| Crystal | Symmetry | System | Method | Remark | Result |
|---|---|---|---|---|---|
| LiYB4H16 | P-42m | neutral F interstitial, 44-atom cell | RS-DDH | - | calculated widest gap near the Fermi level 6.774 eV; calculated gap between filled and empty levels 1.404 eV; net spin moment of the cell 1 μB; largest spin moment on one atom 0.058 μB |
| PdRb2SSe | Cmc21 | neutral H interstitial (H_i), 30-atom host supercell | DD-r2SCANH | doubtful: a hybrid seldom loses a moment, so this one has probably kept a false state from its start | calculated widest gap near the Fermi level 1.767 eV; calculated gap between filled and empty levels 0.000 eV; net spin moment of the cell 0.000 μB; largest spin moment on one atom 0.000 μB |
| Sr4SnO6 | R-3c | Ge substituting for Sn, 1 in 4 | PBE0 | - | calculated widest gap near the Fermi level 5.337 eV; calculated gap between filled and empty levels 5.337 eV |
| AcCsS2 | R3m | neutral S vacancy (V_S) (site 2 of 2), 28-atom host supercell | r2SCAN+rVV10 | - | calculated widest gap near the Fermi level 2.642 eV; calculated gap between filled and empty levels 0.404 eV |
| Ga2AlAsSb2 | C222 | Sn substituting for As, 12.5% Sn | HSE06 | - | calculated widest gap near the Fermi level 0.850 eV; calculated gap between filled and empty levels 0.000 eV |
| orthorhombic yttrium monoaluminate | - | O-site C (C_O) (5-fold site), 1/24 substitution | HSE12s | - | calculated widest gap near the Fermi level 2.830 eV; calculated gap between filled and empty levels 2.682 eV; net spin moment of the cell 2 μB; largest spin moment on one atom 1.072 μB |
| La2Zr2O7 | Fd-3m | Te substituting for Zr, 1 in 8 | r2SCAN | - | calculated widest gap near the Fermi level 3.500 eV; calculated gap between filled and empty levels 3.500 eV |
| Cd4Zn4Se7Te | P3m1 | - | HSEsol | - | calculated widest gap near the Fermi level 0.582 eV; calculated gap between filled and empty levels 0.582 eV |